Computed values

1. OH-terminated m-HfO2(-111) (terminal OH: 2.3 nm⁻², bridging OH: 2.3 nm⁻²), C atom (bonded to H, N and 2 C; one of 2 alike) of intact adsorbed SiH3(NiPr2), coverage 0.76 per nm²: PBEsol ΔSCF on r2SCAN+rVV10 geometries (remark: not checked against measurements) core-level C 1s binding-energy shift (relative to C bonded to H, N and 2 C in gaseous SiH3(NiPr2)) -0.87 eV
2. hydroxylated α-cristobalite SiO2(101) (single silanols, 4.9 OH/nm²), C atom (bonded to 2 H, C and Al; C-C 1.54 Å, C-Al 2.00 Å; one of 2 alike) of intact adsorbed Al(iBu)3, coverage 0.61 per nm²: r2SCAN ΔSCF on r2SCAN+rVV10 geometries (remark: not checked against measurements) core-level C 1s binding-energy shift (relative to C bonded to 2 H, C and Al in gaseous Al(iBu)3) -0.64 eV, initial-state part of the C 1s shift (relative to C bonded to 2 H, C and Al in gaseous Al(iBu)3) -0.02 eV, final-state (screening) part of the C 1s shift (relative to C bonded to 2 H, C and Al in gaseous Al(iBu)3) -0.62 eV
3. bare Si(100), with buckled dimers (p(2×2)), C atom (bonded to 2 H and O, and to Si of the surface) of intact adsorbed HCHO, coverage 0.85 per nm²: HSE06 ΔSCF on r2SCAN+rVV10 geometries (remark: not checked against measurements) C 1s XPS chemical shift vs. the C atom bonded to 2 H and O in the free HCHO molecule -4.50 eV
4. bare (111)-oriented copper surface, C atom (bonded to 2 O and C) of intact adsorbed acetic acid, coverage 1.14 per nm²: PBEsol ΔSCF on r2SCAN+rVV10 geometries (remark: not checked against measurements) vacuum-referenced C 1s binding-energy shift (work function of the adsorbate-free surface added) vs. gas-phase AcOH (C bonded to 2 O and C) -2.50 eV
5. clean α-Al2O3(0001) surface, C atom (in CH3; bonded to 3 H, and to Al of the surface) of reacted SiMe3F (split into C2H6FSi (on Al and O) and CH3 (on Al)), coverage 0.73 per nm²: HSE06 ΔSCF on r2SCAN+rVV10 geometries (remark: not checked against measurements; other products may be lower) core-level C 1s binding-energy shift (relative to C bonded to 3 H and Si in gaseous SiMe3F) -1.92 eV
6. bare (111)-oriented rhodium surface, C atom (in C6H5CoO; bonded to O and Co, and to 3 Rh of the surface) of the adsorbed product of the step CoCp(CO)2 → Co(C5H5)(CO)* + CO*, coverage 1.01 per nm²: RPBE ΔSCF on r2SCAN+rVV10 geometries (remark: not checked against measurements; the product may have lower forms) vacuum-referenced C 1s binding-energy shift ΔEb (adsorbate-free work function φ added) from C attached to O and Co in gaseous (η⁵-C₅H₅)Co(CO)₂ -2.27 eV
7. bare Mo(110), C atom (bonded to 3 H and C; one of 2 alike) of intact adsorbed SiMe3(NEt2), coverage 0.89 per nm²: PBEsol ΔSCF on r2SCAN+rVV10 geometries (remark: not checked against measurements; the hole is probably overscreened in this small cell; a charge-transfer final state, so the main line may lie higher) core-level C 1s binding-energy shift (relative to C bonded to 3 H and C in gaseous SiMe3(NEt2), after adding the adsorbate-free surface's work function) -0.06 eV
8. bare NiAl(110), C atom (bonded to O and Co, and to Ni of the surface; one of 2 alike) of intact adsorbed CoCp(CO)2, coverage 1.08 per nm²: r2SCAN ΔSCF on r2SCAN+rVV10 geometries (remark: not checked against measurements) vacuum-referenced C 1s binding-energy shift ΔEb (adsorbate-free work function φ added) from C attached to O and Co in gaseous (η⁵-C₅H₅)Co(CO)₂ -2.29 eV, initial-state part of the C 1s shift (relative to C bonded to O and Co in gaseous CoCp(CO)2, after adding the adsorbate-free surface's work function) 0.78 eV, final-state (screening) part of the C 1s shift (relative to C bonded to O and Co in gaseous CoCp(CO)2, after adding the adsorbate-free surface's work function) -3.07 eV
9. beta-Si3N4 (space group P63/m, No. 176), carbon on the silicon site adjacent to a vacancy on the nitrogen sublattice (C_Si–V_N), charge +1, on the N site with 3 Si at 1.73 Å, atom: C with 3 N at 1.38 to 1.40 Å, part of the defect: r2SCAN ΔSCF (remark: such values missed their lab check; less sure, as charge may have moved towards the hole) C 1s core-level shift with respect to C_Si in the 0 charge state -0.02 eV, core-hole screening contribution to the C 1s binding-energy shift with respect to substitutional C_Si with charge 0 -0.18 eV
10. clean CoSi2(111) surface with Si–Co–Si trilayer termination, C atom (bonded to 3 H and C) of intact adsorbed Pt(MeCp)Me3, coverage 0.91 per nm²: r2SCAN ΔSCF on r2SCAN+rVV10 geometries (remark: not checked against measurements) core-level C 1s binding-energy shift (relative to C bonded to 3 H and C in gaseous Pt(MeCp)Me3, after adding the adsorbate-free surface's work function) -0.28 eV, initial-state part of the C 1s shift (relative to C bonded to 3 H and C in gaseous Pt(MeCp)Me3, after adding the adsorbate-free surface's work function) 1.31 eV, final-state (screening) part of the C 1s shift (relative to C bonded to 3 H and C in gaseous Pt(MeCp)Me3, after adding the adsorbate-free surface's work function) -1.59 eV
11. O-precovered Ru(0001) (0.25 ML, hcp sites, 2×2), C atom (bonded to H, O and 2 C) of intact adsorbed iPrOH, coverage 0.99 per nm²: RPBE ΔSCF on r2SCAN+rVV10 geometries (remark: not checked against measurements) core-level C 1s binding-energy shift (relative to C bonded to H, O and 2 C in gaseous iPrOH, after adding the adsorbate-free surface's work function) -0.72 eV
12. diamond-cubic Ge, carbon at a substitutional site adjacent to an interstitial fluorine atom (C_Ge–F_i), at the measured lattice, charge -1, atom: C with 4 Ge at 2.08 to 2.13 Å and 1 F at 2.67 Å, part of the defect: r2SCAN ΔSCF (remark: such values missed their lab check; one k-point can split like atoms by about 0.3 eV) C 1s core-level shift with respect to C_Ge in the 0 charge state -0.42 eV, initial-state contribution to the C 1s core-level shift relative to substitutional C on the Ge site in charge state 0 -0.44 eV, core-hole screening contribution to the C 1s binding-energy shift with respect to substitutional C_Ge with charge 0 0.02 eV
13. Ir(111), with a quarter layer of O in fcc hollows (2×2), C atom (in C2H5Zn; bonded to 2 H, C and Zn) of reacted ZnEt2 (split into C2H5Zn (on Ir) and C2H5 (on Ir)), coverage 0.98 per nm²: RPBE ΔSCF on r2SCAN+rVV10 geometries (remark: not checked against measurements; other products may be lower) core-level C 1s binding-energy shift (relative to C bonded to 2 H, C and Zn in gaseous ZnEt2, after adding the adsorbate-free surface's work function) -1.05 eV
14. atomistic model 4 of SiO2 on the basal planes of 4H-SiC, C atom (bonded to 4 Si at 1.85 to 1.90 Å; 2.6 Å from the defect's centre; 1.4 Å into the 4H-SiC from the interface at the Si face (0001) of 4H-SiC) at a C dangling bond (backed by three Si, a C adatom on the hollow site) (charge 0; spin moment 1 μB; 0.4 Å into the amorphous SiO2 from the interface at the Si face (0001) of 4H-SiC) in a stack: r2SCAN ΔSCF on HSE06 geometries (remark: atoms' shifts narrowly missed their lab check; one small model of the interface; the mean of any spin-split line) C 1s core-level shift (CLS) referenced to the average binding energy inside the 4H-SiC with the defect absent -0.22 eV
15. RuAl(110) (clean surface), C atom (in C2H5N; bonded to 2 H and N, and to Ru of the surface) of reacted Ta(NMe2)5 (split into C8H24N4Ta (on Al and Ru), C2H5N (on Al and Ru) and H (on Ru)), coverage 1.00 per nm²: PBEsol ΔSCF on r2SCAN+rVV10 geometries (remark: not checked against measurements; other products may be lower) ΔBE(C 1s) vs. C bonded to 3 H and N in Ta(NMe2)5(g), after adding the work function Φ of the adsorbate-free surface -0.82 eV
16. Si0.5Ge0.5(100)-(2×1), with one H on each dimer atom, C atom (in C2H5; bonded to 2 H and C, and to Si of the surface) of reacted AlEt3 (split into C4H10Al (on Ge) and C2H5 (on Si)), coverage 0.82 per nm²: HSE06 ΔSCF on r2SCAN+rVV10 geometries (remark: not checked against measurements; one random arrangement of the alloy; other products may be lower) C 1s binding energy shift relative to C bonded to 2 H, C and Al in gas-phase triethylaluminum 0.11 eV